NbFe4Pd in F-43m was studied in r2SCAN, where its Re εr at 633 nm wavelength equals -0.69 and its imaginary relative permittivity (2nk) at 633 nm equals 27.
Within r2SCAN, MnPd3Al2 in No. 123 is found to have a Re εr at 633 nm wavelength of -4.6 and an imaginary relative permittivity (2nk) at 633 nm of 11.
Within r2SCAN, Ca5AgGa2 in No. 140 is found to have a Re εr at 633 nm wavelength of -10 and an imaginary relative permittivity (2nk) at 633 nm of 14.
La5PdZn4 in No. 123 was studied in r2SCAN, where its Re εr at 633 nm wavelength equals -3.6 and its imaginary relative permittivity (2nk) at 633 nm equals 19.
Hf4ZnInC2 in No. 187 was studied in r2SCAN, where its Re εr at 633 nm wavelength equals -0.19 and its imaginary relative permittivity (2nk) at 633 nm equals 13.
AgGa2 in No. 164 was studied in r2SCAN, where its Re εr at 633 nm wavelength equals -21 and its imaginary relative permittivity (2nk) at 633 nm equals 24.
Ni2NbGa in No. 194 was studied in r2SCAN, where its Re εr at 633 nm wavelength equals 25 and its imaginary relative permittivity (2nk) at 633 nm equals 34.
La2CuZn4Al3 in No. 115 was studied in r2SCAN, where its Re εr at 633 nm wavelength equals 0.15 and its imaginary relative permittivity (2nk) at 633 nm equals 22.
Ca2Pd3Pt in No. 166 was studied in r2SCAN, where its Re εr at 633 nm wavelength equals -8.8 and its imaginary relative permittivity (2nk) at 633 nm equals 15.
SrMgAgZn2 in No. 44 was studied in r2SCAN, where its Re εr at 633 nm wavelength equals -17 and its imaginary relative permittivity (2nk) at 633 nm equals 6.6.
Within r2SCAN, La2Ni4Ga5 in No. 69 is found to have a Re εr at 633 nm wavelength of 1.1 and an imaginary relative permittivity (2nk) at 633 nm of 18.
Within r2SCAN, Y2CuZn2 in No. 12 is found to have a Re εr at 633 nm wavelength of -9.2 and an imaginary relative permittivity (2nk) at 633 nm of 14.